[r2SCAN+rVV10] Pca2₁ ZrO2 with 12.5% Ga on cation sites, compensated by vacancies on 3.12% of O sites, relaxed lattice parameters and positions (zero stress), one Zr28Ga4O62 SQS, no configurational averaging (remark: not checked against measurements; the polar phase is strongly distorted): lattice parameter a = 5.262 angstrom, lattice parameter b = 5.043 angstrom, lattice constant c = 5.077 angstrom